Calculated properties

Task: estimate the GGA-PBEsol result for a (100)-oriented Mn5ZnGa2 surface (No. 139) (5.6 Å thick film) (remark: doubtful: the cells may be in different spin or electronic states, so their differences needn't come from the stated change).
Answer: surface energy γ 2.10 J m⁻²

Q: What does r2SCAN meta-GGA give for the (100) surface of NaFeF3 (Pnma) (8.5 Å film)?
A: The surface energy γ is 0.56 J m⁻².

Q: What does SG4 give for a (010)-oriented K2HgTe2 surface (No. 12) (3.5 Å thick film) (remark: doubtful: it includes the strain energy of another functional's geometry)?
A: The surface energy γ is 0.11 J m⁻².

Task: estimate the vdW-DF-cx result for a (11-20)-oriented lutetium oxyselenide surface (No. 194) (3.7 Å thick film) (remark: doubtful: it includes the strain energy of another functional's geometry).
Answer: surface energy γ 1.17 J m⁻²

Task: estimate the GGA-PBEsol result for a (110)-oriented AgIn2SbTe2 surface (No. 36) (13.7 Å thick film).
Answer: surface energy γ 0.25 J m⁻²

Task: estimate the PET-OMat-S (machine-learned potential) result for a (100)-oriented CaZrV2O8 surface (No. 119) (10.5 Å thick film).
Answer: surface energy γ 0.40 J m⁻²

Q: What does r2SCAN+rVV10 give for a (100)-oriented CaPtGe surface (No. 44) (10.8 Å thick film) (remark: doubtful: it includes the strain energy of another functional's geometry)?
A: The surface energy γ is 1.32 J m⁻².

Task: estimate the PET-OMat-S (machine-learned potential) result for the (11-20) surface of Ti2PtAgAl2 (P-6m2) (4.4 Å film).
Answer: surface energy γ 1.42 J m⁻²

Q: What does DFT-LDA give for a (001)-oriented Ca3Ga4Si2 surface (No. 12) (16.5 Å thick film) (remark: doubtful: it includes the strain energy of another functional's geometry)?
A: The surface energy γ is 0.90 J m⁻².

Task: estimate the HSE06 hybrid DFT result for a (11-20)-oriented LiSrZnF6 surface (No. 149) (10.3 Å thick film) (remark: doubtful: it includes the strain energy of another functional's geometry).
Answer: surface energy γ 0.35 J m⁻²

Task: estimate the PET-MAD-S 1.6+D3(BJ) (machine-learned potential) result for a (10-10)-oriented Ga3Al2SbN3As3 surface (No. 157) (15.4 Å thick film).
Answer: surface energy γ -0.50 J m⁻²

Task: estimate the r2SCAN meta-GGA result for a (001)-oriented ScPtIn2 surface (No. 63) (15.1 Å thick film).
Answer: surface energy γ 1.28 J m⁻²

Task: estimate the PET-MAD-S 1.6 (machine-learned potential) result for a (10-11)-oriented Pd7Ag6 surface (No. 166) (13.3 Å thick film).
Answer: surface energy γ 1.19 J m⁻²

Task: estimate the r2SCAN+D3(BJ) result for a (100)-oriented SrAg2GaS4 surface (No. 121) (16.8 Å thick film) (remark: doubtful: it includes the strain energy of another functional's geometry).
Answer: surface energy γ 0.63 J m⁻²

Q: What does TM give for a (100)-oriented LaCuAuGe2 surface (No. 119) (4.3 Å thick film) (remark: doubtful: it includes the strain energy of another functional's geometry)?
A: The surface energy γ is 1.38 J m⁻².

Q: What does HSE06 hybrid DFT give for a (111)-oriented In3Sn surface (No. 221) (5.4 Å thick film) (remark: doubtful: it includes the strain energy of another functional's geometry)?
A: The surface energy γ is 0.35 J m⁻².

Task: estimate the SevenNet-0 (machine-learned potential) result for a (11-20)-oriented β-uranium disilicide surface (No. 191) (10.0 Å thick film).
Answer: surface energy γ 1.14 J m⁻²

Q: What does optPBE-vdW give for a (110)-oriented TaMn surface (No. 221) (12.8 Å thick film) (remark: doubtful: it includes the strain energy of another functional's geometry)?
A: The surface energy γ is 3.02 J m⁻².

Q: What does r2SCAN meta-GGA give for a (100)-oriented Pt7Ag5 surface (No. 10) (17.8 Å thick film)?
A: The surface energy γ is 1.70 J m⁻².

Q: What does HSE12s give for a (110)-oriented Ta5Cu surface (No. 12) (12.8 Å thick film) (remark: doubtful: it includes the strain energy of another functional's geometry)?
A: The surface energy γ is 2.86 J m⁻².

Q: What does HSE03 give for the (11-20) surface of TiV2C2 (R-3m) (10.3 Å film) (remark: doubtful: it includes the strain energy of another functional's geometry)?
A: The surface energy γ is 3.56 J m⁻².

Q: What does r2SCAN meta-GGA give for a (0001)-oriented Ag3InGa3 surface (No. 194) (7.1 Å thick film)?
A: The surface energy γ is 0.50 J m⁻².

Q: What does r2SCAN meta-GGA give for a (100)-oriented SrPd2P4 surface (No. 139) (10.3 Å thick film)?
A: The surface energy γ is 0.58 J m⁻².

Q: What does GGA-PBEsol give for a (100)-oriented Y2RhSn surface (No. 11) (5.8 Å thick film)?
A: The surface energy γ is 1.10 J m⁻².

Q: What does GGA-PBEsol give for the (100) surface of LaMnTiGe2 (I-4m2) (8.1 Å film) (remark: doubtful)?
A: The surface energy γ is 1.75 J m⁻².

Q: What does SevenNet-0 (machine-learned potential) give for a (100)-oriented PdZn8 surface (No. 139) (8.1 Å thick film)?
A: The surface energy γ is 0.88 J m⁻².

Q: What does PET-OMat-S (machine-learned potential) give for a (110)-oriented Co2AlSi surface (No. 225) (7.9 Å thick film)?
A: The surface energy γ is 1.40 J m⁻².

Q: What does HSE12 give for a (10-10)-oriented Mg3Y3AuCu2 surface (No. 189) (19.2 Å thick film) (remark: doubtful: it includes the strain energy of another functional's geometry)?
A: The surface energy γ is 1.26 J m⁻².

Q: What does DFT-LDA give for the (100) surface of KLi2SbSe4 (I-42m) (10.5 Å film) (remark: doubtful: it includes the strain energy of another functional's geometry)?
A: The surface energy γ is 0.37 J m⁻².

Task: estimate the rVV10 result for a (101)-oriented TaSn2 surface (No. 140) (8.6 Å thick film) (remark: doubtful: it includes the strain energy of another functional's geometry).
Answer: surface energy γ 1.15 J m⁻²

Q: What does PBEsol+U give for a (10-11)-oriented strontium titanium trioxide surface (No. 148) (13.3 Å thick film) (remark: doubtful: it includes the strain energy of another functional's geometry)?
A: The surface energy γ is 0.99 J m⁻².

Task: estimate the GGA-PBEsol result for a (001)-oriented CaCuBi surface (No. 129) (13.8 Å thick film).
Answer: surface energy γ 0.38 J m⁻²